{"compound": "α-cristobalite SiO2(101) with 4.9 single silanols per nm²", "system": "loss peak (mostly the antisymmetric deformation of CH3 bonded to Si) in the infrared difference spectrum (after less before, reacting groups only, field normal to the surface, 20 cm-1 line width) of the step O-SiMe3* + Si2Cl6 → O-Si(SiCl3)Cl2* + SiMe3Cl (earlier: SiMe3(NMe2) binds at O-H and loses NMe2 as HNMe2; SiCl3 = trichlorosilyl), 1.6 nm² cell", "method": "r2SCAN+rVV10", "remark": "not checked against measurements; the product may have lower forms", "loss of infrared intensity per cell, expressed as that of a single line of equal height [km/mol]": 7.3}